Simulation summary

r2SCAN meta-GGA predicts that the (100) rock-salt dysprosium monosulfide surface has an Ead (intact NH3, r2SCAN) of -0.83 eV. r2SCAN meta-GGA predicts that the (103) orthorhombic Sc5Sb4Se surface (space group Immm) has a workfunction of 4.04 eV. r2SCAN meta-GGA gives the (201) tetragonal V2FeB2 surface (space group P4/mbm) (remark: on (201), with the saddle 0.33 eV below the gas) a NH3 dissociation barrier starting from the gas-phase molecule at the r2SCAN level of 0.00 eV. r2SCAN meta-GGA predicts that monoclinic NaScGe2O6 (space group C2/c) has a mass density of 4.13 g cm⁻³, a formation energy with respect to competing phases of -25 meV atom⁻¹ and a cohesive energy per atom of 5.39 eV/atom. r2SCAN+rVV10 predicts that the (101) tetragonal Ag3BiTe4 surface (space group I-42m) (remark: perhaps lowered by a distortion) has a specific surface energy of 0.29 J m⁻². r2SCAN+rVV10 gives monoclinic Nb2Se (space group C2/m) an elongation of the equilibrium crystal shape of 1.5, an equilibrium morphology flatness of 1.29, a percentage of total facet area from the dominant form in the equilibrium morphology of 37 %, an area-averaged γ of the equilibrium crystal shape (ECS) of 1.31 J m⁻², a formation energy E_f of 5 nm NPs of -0.425 eV/atom and an ECS sphericity of 0.86. r2SCAN meta-GGA predicts that orthorhombic Zr2Zn3Al (space group Pmm2) has a modulus of elasticity in shear of 84 GPa and a Young modulus of 202 GPa. r2SCAN meta-GGA predicts that monoclinic Li4Zr3O8 (space group P2/c) has a bulk modulus K of 113 GPa.